Simulation summary

Formula; System; Method; Remark; Ge 2p binding-energy shift from the defect-free crystal in the initial-state approximation (average of 3 atoms 3.0 Å from the defect center) [eV]; Ge 2p binding-energy shift from the defect-free crystal in the initial-state approximation (average of 3 atoms 3.4 Å from the defect center) [eV]; Ge 2p binding-energy shift from the defect-free crystal in the initial-state approximation (average of 5 atoms 4.1 Å from the defect center) [eV]; Ge 2p binding-energy shift from the defect-free crystal in the initial-state approximation (average of 3 atoms 4.9 Å from the defect center) [eV]
diamond-cubic germanium; complex of a substitutional Ga atom and a substitutional Bi atom, experimental lattice constants, q = 0; DFT (r2SCAN); "such values missed their lab check; one k-point can split like atoms by about 0.3 eV"; -0.33; 0.13; -0.02; -0.09